PBE0-D3(BJ) run on the gas-phase reaction MoCl4(PMe3)2 + SiH4 → MoHCl3(PMe3)2 + SiH3Cl finished: size of the imaginary frequency along the reaction coordinate at the transition state = 142 cm-1, internuclear distance of the partially broken Si-H bond in the activated complex = 1.574 Å, internuclear distance of the partially broken Mo-Cl bond in the activated complex = 3.245 Å, r‡(Mo···H), forming = 1.855 Å, r‡(Cl···Si), forming = 2.735 Å
PBE0-D3(BJ) run on the gas-phase reaction BH3 + HF → BH2F + H2 finished: size of the imaginary frequency along the reaction coordinate at the transition state = 1123 cm-1, internuclear distance of the partially broken F-H bond in the activated complex = 1.132 Å, internuclear distance of the partially broken B-H bond in the activated complex = 1.300 Å, d‡(H···H), forming bond = 1.080 Å, r‡(B···F), forming = 1.632 Å
ωB97M-V run on the gas-phase reaction B(nPr)3 → BH(nPr)2 + propene finished: size of the imaginary frequency along the reaction coordinate at the transition state = 220 cm-1, internuclear distance of the partially broken C-H bond in the activated complex = 1.857 Å, internuclear distance of the partially broken B-C bond in the activated complex = 1.829 Å, r‡(B···H), forming = 1.232 Å
PBE0-D3(BJ) run on gas-phase reaction SiF3(NEtMe) → SiF3(NHMe) + C2H4 finished: size of the imaginary frequency along the reaction coordinate at the transition state = 2073 cm-1, internuclear distance of the partially broken C-H bond in the activated complex = 1.427 Å, internuclear distance of the partially broken N-C bond in the activated complex = 1.962 Å, r‡(N···H), forming = 1.323 Å
PBE0-D3(BJ) run on gas-phase reaction Al(C2H5)2(EtCp) → Al(cyclo[C(CH2CH2)CHCHCHCH])(C2H5) + C2H6 finished: imaginary-mode wavenumber at the first-order saddle point, sign dropped = 1452 cm-1, carbon-hydrogen distance in the activated complex (bond being broken) = 1.525 Å, aluminum-carbon distance in the activated complex (bond being broken) = 2.182 Å, d(C–H) at the transition state for the incipient bond = 1.434 Å
PBE0-D3(BJ) run on gas-phase reaction Co(Me-amd)3 + H2O → Co(OH)(Me-amd)2 + HMe-amd, Me-amd: N,N'-dimethylacetamidinato finished: size of the imaginary frequency along the reaction coordinate at the transition state = 112 cm-1, internuclear distance of the partially broken O-H bond in the activated complex = 1.006 Å, internuclear distance of the partially broken Co-N bond in the activated complex = 2.794 Å, r‡(N···H), forming = 1.641 Å, r‡(Co···O), forming = 2.890 Å
PBE0-D3(BJ) run on gas-phase reaction GaF3 + H2S → GaF2(SH) + HF finished: size of the imaginary frequency along the reaction coordinate at the transition state = 824 cm-1, internuclear distance of the partially broken S-H bond in the activated complex = 1.582 Å, internuclear distance of the partially broken Ga-F bond in the activated complex = 1.909 Å, r‡(F···H), forming = 1.249 Å, r‡(Ga···S), forming = 2.333 Å
PBE0-D3(BJ) run on the gas-phase reaction SiCl4 + HF → SiFCl3 + HCl finished: size of the imaginary frequency along the reaction coordinate at the transition state = 670 cm-1, internuclear distance of the partially broken F-H bond in the activated complex = 1.241 Å, internuclear distance of the partially broken Si-Cl bond in the activated complex = 2.387 Å, r‡(Cl···H), forming = 1.454 Å, r‡(Si···F), forming = 1.801 Å
PBE0-D3(BJ) run on the gas-phase reaction Ge(OiPr)2 → GeH(OiPr) + Me2CO finished: size of the imaginary frequency along the reaction coordinate at the transition state = 315 cm-1, internuclear distance of the partially broken C-H bond in the activated complex = 1.878 Å, internuclear distance of the partially broken Ge-O bond in the activated complex = 2.077 Å, r‡(Ge···H), forming = 1.652 Å
PBE0-D3(BJ) run on the gas-phase reaction HfEt4 + NH3 → HfEt3(NH2) + C2H6 finished: size of the imaginary frequency along the reaction coordinate at the transition state = 1318 cm-1, internuclear distance of the partially broken N-H bond in the activated complex = 1.295 Å, internuclear distance of the partially broken Hf-C bond in the activated complex = 2.474 Å, r‡(C···H), forming = 1.440 Å, r‡(Hf···N), forming = 2.218 Å
PBE0-D3(BJ) run on gas-phase reaction ZrMe4 + H2O → ZrMe3(OH) + CH4 finished: size of the imaginary frequency along the reaction coordinate at the transition state = 928 cm-1, internuclear distance of the partially broken O-H bond in the activated complex = 1.142 Å, internuclear distance of the partially broken Zr-C bond in the activated complex = 2.426 Å, r‡(C···H), forming = 1.497 Å, r‡(Zr···O), forming = 2.207 Å
PBE0-D3(BJ) run on the gas-phase reaction SiH4 + H2S → SiH3(SH) + H2 finished: size of the imaginary frequency along the reaction coordinate at the transition state = 1272 cm-1, internuclear distance of the partially broken S-H bond in the activated complex = 1.686 Å, internuclear distance of the partially broken Si-H bond in the activated complex = 1.705 Å, d‡(H···H), forming bond = 0.986 Å, r‡(Si···S), forming = 2.510 Å